* decomposition of surface-bound CH3OH to surface-bound CH2OH and H on Ru(0001) with 11.8 coadsorbed F atoms per nm², in-plane cell area 1.02 nm²: harmonic transition-state theory on rev-vdW-DF2 (remark: this method missed its lab check on clean surfaces' barriers; the barrier may be too high, as the path starts above the reactants' lowest state; any barrier to entering the layer is left out) log10 of the reaction probability per collision from the gas (300 °C, if the layer doesn't block it) -4.4